formula & symmetry & system & method & median speed (heat carriers along the best direction) [km/s] & median lifetime (heat carriers along the best direction) [ps] \\
\hline
CuAs$_{2}$O$_{6}$ & No. 12 & at 300 K & DFT-r2SCAN & 3.2 & 10 \\